{"compound": "amorphous InGaZnO4 surface with OH at an areal density of 6.9 nm⁻²", "system": "surface Ga atom (bonded to 4 O, and to N of the adsorbate; 0.8 Å below the adsorbate-free surface's top heavy atom) beside intact adsorbed Hf(NMe2)4, surface coverage 0.86 nm⁻²", "method": "r2SCAN+rVV10", "remark": "one small patch, and a learned potential made the glass; the surface is metastable, as it has a lower form", "shortest Ga–O bond length [Å]": 1.86, "longest Ga-O bond distance [Å]": 2.00, "d(Ga–N_ads) [Å]": 1.99}